Calculated properties

Q: What does PBE+D3(BJ) give for the (100) surface of KAlF4 (space group I-4m2) (7.3 Å film)?
A: The surface energy σ is 0.3 J m-2.